Simulation summary

1. PdP2 (space group C2/c), carriers: electrons: a model fitted to full electron-phonon transport (PBEsol, on bands fitted to HSE06's, with spin-orbit coupling) best power factor with electrons, as a mean over directions, by a model fitted to full matrix elements 57 μW/(cm K²)